formula & case & functional & remark & result \\
\hline
slab model of the orthorhombic Pca21 HfO2 (100) surface (free-standing, 6 cation layers) & c as the polar axis, uptake of 1 HCl per surface in a 25 Å² cell & r2SCAN on r2SCAN+rVV10 geometries & not checked against measurements; sensitive to the arrangement of H & magnitude of the vacuum potential step across the slab 0.00 eV \\
slab model of the monoclinic ZrO2 (111) surface (P21/c, free-standing, 5 cation layers) & 3 NH3 adsorbed on each surface per 49 Å² cell & LDA on r2SCAN+rVV10 geometries & not checked against measurements; sensitive to the arrangement of H & magnitude of the vacuum potential step across the slab 0.00 eV \\
a free-standing (112) film of 8 cation layers cut from tetragonal (P42/nmc) Hf0.5Zr0.5O2 & indexed on a 3.6 × 3.6 × 5.2 Å cell, Hf and Zr in alternate planes, with 3 × (O replaced by NH) on each face per 37 Å² cell & PBEsol on r2SCAN+rVV10 geometries & not checked against measurements; sensitive to the arrangement of H & magnitude of the vacuum potential step across the slab 0.01 eV \\
unsupported (001) thin film of brookite-phase TiO2 with 6 cation layers & 3 adsorbed H2O per face per 50 Å² surface unit cell, indices based on a 9.2 × 5.4 × 5.1 Å unit cell & r2SCAN on r2SCAN+rVV10 geometries & not checked against measurements; sensitive to the arrangement of H & magnitude of the vacuum potential step across the slab 0.00 eV \\
free-standing β-Ga2O3 (-201) slab (C2/m phase) with 6 cation layers & Miller indices referred to a 12.2 × 3.0 × 5.8 Å cell, 2×1 surface cell, 1 H2O adsorbed per 45 Å² cell on each surface & r2SCAN on r2SCAN+rVV10 geometries & not checked against measurements; sensitive to the arrangement of H & magnitude of the vacuum potential step across the slab 0.01 eV \\
10-cation-layer free-standing (11-20) slab of hexagonal wurtzite ZnO (P63mc) & NH groups replacing surface oxygen one for one, 1 per 29 Å² on each face & r2SCAN on r2SCAN+rVV10 geometries & not checked against measurements; sensitive to the arrangement of H & magnitude of the vacuum potential step across the slab 0.01 eV \\
freestanding (100)-oriented film of rocksalt MgO (Fm-3m, 8 cation layers thick) & 2×2 supercell, 2 × (NH substituted for O) per 35 Å² cell on each surface & r2SCAN+rVV10 & not checked against measurements; sensitive to the arrangement of H & magnitude of the vacuum potential step across the slab 0.00 eV; ionisation energy minus that of the adsorbate-free film (taken from the bulk valence band edge, mean of both sides) -0.26 eV \\
a free-standing (001) film of 6 cation layers cut from θ (C2/m) Al2O3 & indexed on a 11.8 × 2.9 × 5.6 Å cell, 2×1 cell, with 2 HF taken up on each face per 34 Å² cell & PBEsol on r2SCAN+rVV10 geometries & not checked against measurements; sensitive to the arrangement of H & magnitude of the vacuum potential step across the slab 0.00 eV \\